With G0W0 from r2SCAN + r2SCAN relaxation energies, we obtain for a Se_O center in rhombohedral TiBaO3 (space group #160) (remark: the host's gap is unsure; not converged with the cell's size; not checked against measurements) a transition level above valence band (+4/+2) of 1.16 eV and a transition level above valence band (+2/0) of 1.60 eV. With HSE06, we obtain for the (Li_Mg + Ti_Mg) complex in rock-salt MgO (charge 0, spin 1/2, about Cs symmetry, nucleus: O with 1 Ti at 1.97 Å, 4 Mg at 2.08 to 2.18 Å and 1 Li at 2.24 Å, 1.97 Å from the atom with the most spin) an isotropic ¹⁷O hyperfine coupling a of 2.98 MHz, an axial ¹⁷O hyperfine coupling b (A∥ = a + 2b) of -0.43 MHz, a quadrupole coupling eQVzz/h of ¹⁷O of 0.61 MHz, a field-gradient asymmetry η of 0.08, a net spin on the atom (in its Voronoi cell) of -0.008 electrons and a net s spin on the atom (in its PAW sphere) of -0.001 electrons.